{"compound": "wurtzite ZnSe", "space_group": "P63mc", "system": "Cr substituting for Zn, 1 in 18", "method": "hybrid DFT (HSE06)", "net spin magnetization integrated over the cell [μB]": 4, "maximum local spin moment [μB]": 3.643}
{"compound": "(100)-oriented tetragonal CaNb2O6Sr surface", "space_group": "I-42m", "system": "8.4 Å film", "method": "DFT-PBEsol", "surface energy [J/m^2]": 1.3}
{"compound": "Ga2Ti", "system": "(001) thin film, about 12 Å thick, with In for the outermost Ga", "method": "SG4", "work function Φ [eV]": 3.9}
{"compound": "cubic Co5Nb", "space_group": "F-43m", "system": "neutral Co-site vacancy (V_Co) (16-fold site), 24-atom cell, Nb-rich", "method": "PET-OMat-S (machine-learned potential)", "ΔEf [eV]": 1.8}
{"compound": "(101)-oriented tetragonal Au3Mg2Ti surface", "space_group": "P4/mmm", "system": "12.1 Å film", "method": "TM", "remark": "doubtful: it includes the strain energy of another functional's geometry", "surface energy [J/m^2]": 1.6}
{"compound": "Zr5C3N2", "space_group": "R-3m", "system": "neutral N vacancy, 40-atom cell, from the pure elements", "method": "r2SCAN+SOC", "remark": "doubtful: it includes the strain energy of another functional's geometry", "ΔEf [eV]": 3.5}
{"compound": "tetragonal Hf3Si2", "space_group": "P4/mbm", "system": "Ge at the Si position (Ge_Si), 1 in 12", "method": "hybrid DFT (HSE06)", "substitutional energy [eV]": 0.2}
{"compound": "rhombohedral CaPS3", "space_group": "R-3", "system": "free-standing 2D crystal, 4 layers", "method": "HSE06+D3", "E_vac − E_CBM [eV]": 3.6}